Calculated properties

With r2SCAN + transition-state theory, we obtain for H_i in a-In-Ga-Zn-O (In:Ga:Zn = 2:2:1) (168-atom sample no. 7) (remark: a learned potential made the glass; the activation energy is too high, to judge by measurements) a log10 of the defect's diffusivity in cm²/s (charge +1, at 100 °C) of -17.2, a log10 of the defect's diffusivity in cm²/s (charge +1, at 200 °C) of -13.9, a log10 of the defect's diffusivity in cm²/s (charge +1, at 300 °C) of -11.7 and a log10 of the defect's diffusivity in cm²/s (charge +1, at 400 °C) of -10.2.
With HSE06 (relaxed in HSE06) + transition-state theory with r2SCAN prefactors, we obtain for V_O in a-Ga₂O₃ (180-atom sample no. 7) (remark: a learned potential made the glass; not checked against measurements; corrected for the glass's own relaxation) a log10 of the defect's diffusivity in cm²/s (at 100 °C, Fermi level at the conduction band minimum, with trapping at charge 0) of -28.5, a log10 of the defect's diffusivity in cm²/s (at 200 °C, Fermi level at the conduction band minimum, with trapping at charge 0) of -22.5, a log10 of the defect's diffusivity in cm²/s (at 300 °C, Fermi level at the conduction band minimum, with trapping at charge 0) of -18.6 and a log10 of the defect's diffusivity in cm²/s (at 400 °C, Fermi level at the conduction band minimum, with trapping at charge 0) of -15.8.
Calculations on O vacancy in low-density a-InGaZnO₄ (density 5.53 g/cm³) (168-atom sample no. 7) with HSE06 + transition-state theory with r2SCAN prefactors (remark: a learned potential made the glass; not checked against measurements) yield a log10 of the defect's diffusivity in cm²/s (charge +2, at 100 °C) of -23.6, a log10 of the defect's diffusivity in cm²/s (charge +2, at 200 °C) of -18.7, a log10 of the defect's diffusivity in cm²/s (charge +2, at 300 °C) of -15.6 and a log10 of the defect's diffusivity in cm²/s (charge +2, at 400 °C) of -13.4.
Calculations on H_i in a-In-Ga-Zn-O (In:Ga:Zn = 1:3:2) (168-atom sample no. 6) with HSE06 + transition-state theory with r2SCAN prefactors (remark: a learned potential made the glass; the activation energy is too high, to judge by measurements) yield a log10 of the defect's diffusivity in cm²/s (at 100 °C, Fermi level at the conduction band minimum, with trapping at charge -1) of -16.3, a log10 of the defect's diffusivity in cm²/s (at 200 °C, Fermi level at the conduction band minimum, with trapping at charge -1) of -12.9, a log10 of the defect's diffusivity in cm²/s (at 300 °C, Fermi level at the conduction band minimum, with trapping at charge -1) of -10.7 and a log10 of the defect's diffusivity in cm²/s (at 400 °C, Fermi level at the conduction band minimum, with trapping at charge -1) of -9.2.
Calculations on interstitial H in amorphous In-Ga-Zn oxide (In:Ga:Zn = 1:2:1) (171-atom sample no. 5) with DD-PBE0 + transition-state theory with r2SCAN prefactors (remark: a learned potential made the glass; the activation energy is too high, to judge by measurements; the highest saddle's energy is only estimated) yield a log10 of the defect's diffusivity in cm²/s (at 100 °C, Fermi level at the conduction band minimum, with trapping at charge -1) of -27.0, a log10 of the defect's diffusivity in cm²/s (at 200 °C, Fermi level at the conduction band minimum, with trapping at charge -1) of -21.4, a log10 of the defect's diffusivity in cm²/s (at 300 °C, Fermi level at the conduction band minimum, with trapping at charge -1) of -17.8 and a log10 of the defect's diffusivity in cm²/s (at 400 °C, Fermi level at the conduction band minimum, with trapping at charge -1) of -15.2.
Calculations on an O vacancy in amorphous Ga-Zn oxide (Ga:Zn = 5:1) (174-atom sample no. 1) with HSE06 + transition-state theory with r2SCAN prefactors (remark: a learned potential made the glass; not checked against measurements; corrected for the glass's own relaxation; a lower path may be missing) yield a log10 of the defect's diffusivity in cm²/s (at 100 °C, Fermi level at the conduction band minimum, with trapping at charge 0) of -34.3, a log10 of the defect's diffusivity in cm²/s (at 200 °C, Fermi level at the conduction band minimum, with trapping at charge 0) of -27.3, a log10 of the defect's diffusivity in cm²/s (at 300 °C, Fermi level at the conduction band minimum, with trapping at charge 0) of -22.8 and a log10 of the defect's diffusivity in cm²/s (at 400 °C, Fermi level at the conduction band minimum, with trapping at charge 0) of -19.6.
With DD-PBE0 + transition-state theory with r2SCAN prefactors, we obtain for vacant O site in amorphous In–Ga–Zn oxide (In:Ga:Zn = 4:1:1) (174-atom sample no. 4) (remark: a learned potential made the glass; not checked against measurements; corrected for the glass's own relaxation) a log10 of the defect's diffusivity in cm²/s (charge +2, at 100 °C) of -21.4, a log10 of the defect's diffusivity in cm²/s (charge +2, at 200 °C) of -16.9, a log10 of the defect's diffusivity in cm²/s (charge +2, at 300 °C) of -14.0 and a log10 of the defect's diffusivity in cm²/s (charge +2, at 400 °C) of -11.9.
With HSE06 (relaxed in HSE06) + transition-state theory with r2SCAN prefactors, we obtain for interstitial H in amorphous In-Ga oxide (In:Ga = 1:5) (180-atom sample no. 6) (remark: a learned potential made the glass; the activation energy is too high, to judge by measurements) a log10 of the defect's diffusivity in cm²/s (at 100 °C, Fermi level at the conduction band minimum, with trapping at charge -1) of -22.0, a log10 of the defect's diffusivity in cm²/s (at 200 °C, Fermi level at the conduction band minimum, with trapping at charge -1) of -17.6, a log10 of the defect's diffusivity in cm²/s (at 300 °C, Fermi level at the conduction band minimum, with trapping at charge -1) of -14.8 and a log10 of the defect's diffusivity in cm²/s (at 400 °C, Fermi level at the conduction band minimum, with trapping at charge -1) of -12.7.